Computed values

At the GGA-PBEsol level, tetragonal Al3PtCo2 (P4/mmm) shows a wavenumber of the lowest-lying optical phonon at the Brillouin zone centre (negative if imaginary) of 79.74 1/cm. At the r2SCAN+D3(BJ) level, a Tl_Hg center in trigonal AlHgSCl (P3m1) (1 in every 9 substituted) shows a calculated largest energy gap near the Fermi level of 1.514 eV and a calculated E_LUMO − E_HOMO of 0.000 eV. According to HSE06, tetragonal FeCaC (101) (P4/nmm) (12.6 Å thick) has a work function φ of 3.83 eV. According to r²SCAN, cubic AlMn2Mo (Fm-3m) (remark: doubtful) has a net magnetic moment μ of 1.33 Bohr magnetons per atom. At the r2SCAN+rVV10 level, a neutral H_i center in orthorhombic AlSc6Mg5 (Cmmm) (relative to the pure elements, supercell of 36 atoms) (remark: doubtful: it includes the strain energy of another functional's geometry) shows an energy of formation of -0.53 eV. At the HSE06+D3 level, a 2D sheet of trigonal Pt2SnSe6 (P-31m) (2-layer) shows a calculated VBM–CBM gap of 1.96 eV. According to r²SCAN, a neutral v_Sb center (next to 1 Al and 3 Ga) in monoclinic Al2Ga4P3Sb3 (Pm) (24-atom supercell) has an average outward movement of the atoms coordinating the defect site of -0.180 Å and a greatest distance moved by any host atom of 0.376 Å. At the GGA-PBEsol level, monoclinic GaAgCa2N (001) (P21/m) (22.1 Å thick) shows a work function φ of 2.50 eV. According to r2SCAN+D3(BJ), a neutral vanadium interstitial in tetragonal Au12Pd3V (P4/mmm) (relative to the pure elements, supercell of 32 atoms) (remark: doubtful: it includes the strain energy of another functional's geometry) has an energy of formation of 2.46 eV. According to optB88-vdW, an Al_Si center (site 1 of 3) in rhombohedral Ni2PtSi3 (R3m) (1 in every 12 substituted) has a mean density of states in a window of roughly ±0.4 eV centred on E_F of 0.400 states/eV per atom. At the GGA-PBEsol level, orthorhombic Mn2Sc2SiGe (Pmn21) (remark: not the ground state) shows a volume of 15.2 Å3/atom. At the HSE06 level, the (100) surface of CoNi2Zn (I4/mmm) (3.5 Å film) (remark: doubtful: the cells may be in different spin or electronic states, so their differences needn't come from the stated change) shows a net magnetic moment μ of 0.89 Bohr magnetons per atom.